DFT results

Formula & Case & Method & Remark & Electric quadrupole interaction constant C_Q(⁶⁷Zn) [MHz] \\
\hline
amorphous InGaZnO$_4$ cooled from the melt at 3 K/ps & Zn atom (bonded to 4 O; 2.92 Å from the defect) at interstitial H (charge -1; as a hydroxyl; nearest metals Ga at 2.4 Å, Zn at 2.5 Å, Zn at 2.9 Å, Zn at 2.9 Å and Ga at 3.1 Å) & HSE06 on r²SCAN geometries & such values missed their lab check; a learned potential made the glass; metals trap two of the electrons, and in HSE06 such forms are almost never as stable as charge +1 & -10.6 \\